{"compound": "breithauptite (nickel antimonide)", "space_group": "No. 194", "system": "Fe-for-Ni substitution, doped with 25% iron", "method": "RPBE", "electronic DOS in a window of about ±0.4 eV centered on the Fermi energy [states/eV per atom]": 0.737}
{"compound": "V5B2Si", "space_group": "No. 69", "system": "Hf-for-vanadium substitution (3-fold site), substitution level 1/20", "method": "PBE", "electronic DOS in a window of about ±0.4 eV centered on the Fermi energy [states/eV per atom]": 0.498}
{"compound": "RuNiAl2", "space_group": "No. 123", "system": "neutral vacancy on the Ru sublattice, 32-atom supercell", "method": "PBEsol", "electronic DOS in a window of about ±0.4 eV centered on the Fermi energy [states/eV per atom]": 0.418}
{"compound": "Ti5CoIn2N2", "space_group": "No. 139", "system": "Zr-for-Ti substitution (site 2 of 2), doped with 20% zirconium", "method": "r2SCAN", "remark": "not the ground state", "electronic DOS in a window of about ±0.4 eV centered on the Fermi energy [states/eV per atom]": 0.690, "spin polarisation of the electronic states near the Fermi level [%]": -16.97, "net μ_spin per cell [μ_B]": 2.81, "highest spin moment of any atom [μ_B]": 1.389}